Q: What does PBE give for a (001)-oriented surface of pyrite-type CdS2 (Pa-3) (thickness t = 15.7 Å)?
A: The IP is 4.9 eV.

Task: estimate the PBEsol result for a neutral Sn vacancy in cubic BaSnO3 (Pm-3m) (35-atom cell).
Answer: average outward displacement of the defect's nearest neighbors 0.122 angstrom and displacement d_max of the most displaced host atom 0.193 angstrom